Computed values

## Sc2ZrPd (110) surface (space group P4/mmm, tetragonal), 11.6 Å thin film
HISS results
theoretical electronic band gap: 0.00 eV

## Zr3Ti2N5 (space group I4/mmm), neutral Ti-on-Zr antisite (site 2 of 2), 50-atom cell
HISS results
density of states N(E) averaged over approximately EF ± 0.4 eV: 0.329 states/eV per atom

## BaMgAu2Zn2 (10-10) surface (space group P-3m1, trigonal), 3.9 Å thin film
r2SCAN meta-GGA results
remark: doubtful
density of states N(E) averaged over approximately EF ± 0.2 eV: 0.319 states/eV per atom

## MgCo3Al2, thin film exposing the (110) face, about 8 Å thick, with indium in place of the outermost aluminum
HSE06 hybrid DFT results
density of states N(E) averaged over approximately EF ± 0.2 eV: 0.242 states/eV per atom
spin polarization near the Fermi level: 24.23 %
highest spin moment of any atom: 1.955 μB

## Ta3W5 (110) surface (space group P4/mmm, tetragonal), 4.5 Å thin film
EAM (force field) results
E_surf: 2.26 J/m2

## Rb5Au3O2 (space group Pbam), (100) surface, 14.6 Å film
GGA-PBEsol results
valence band maximum below the vacuum level: 2.65 eV

## PbGe2Br6 (space group C2/m), sheet, 2 layers
HISS results
theoretical electronic band gap: 3.46 eV

## WTi2VC4 (space group P-1, triclinic), chromium-on-tungsten substitution, site fraction 1/4
r2SCAN meta-GGA results
density of states N(E) averaged over approximately EF ± 0.4 eV: 0.355 states/eV per atom
spin polarization near the Fermi level: -4.72 %
total spin magnetic moment of the cell: 1.698 μB
highest spin moment of any atom: 1.963 μB

## Pt2Al (space group Pnma, orthorhombic), zinc-on-aluminum substitution, site fraction 1/8
HSE06 hybrid DFT results
substitutional energy: 1.48 eV

## Fe5Co5PtNi (space group Imm2, orthorhombic), neutral iron vacancy (site 4 of 5), periodic cell with 24 atoms
GGA-PBEsol results
density of states N(E) averaged over approximately EF ± 0.4 eV: 0.862 states/eV per atom
spin polarization near the Fermi level: -44.40 %
total spin magnetic moment of the cell: 42.95 μB
highest spin moment of any atom: 2.886 μB

## Cd5ZnTe6 (space group R3, rhombohedral), chlorine-on-tellurium substitution (site 3 of 4), site fraction 1/12
DFT-LDA results
remark: doubtful: it includes the strain energy of another functional's geometry
substitutional energy: 0.22 eV

## CoPt3Se8 (space group R-3m), Pd substituting for Pt, 16.7% Pd
TPSS results
density of states N(E) averaged over approximately EF ± 0.4 eV: 0.385 states/eV per atom